First-principles data

With DD-PBE0 on HSE06 geometries, we obtain for the complex formed by a missing O atom and Ti substituting for Hf (V_{O}–Ti_{Hf}) in m-hafnium oxide (charge -2, spin 1, on the O site with 4 Hf at a mean 2.20 Å, about C1 symmetry, nucleus: Hf with 7 O at 2.04 to 2.27 Å, 3.37 Å from the atom with the most spin) (remark: hardly checked against measurements for such a metal; the isotropic part lacks core polarization) an isotropic ¹⁷⁷Hf hyperfine coupling a of 3.54 MHz and an axial ¹⁷⁷Hf hyperfine coupling b (A∥ = a + 2b) of -0.16 MHz.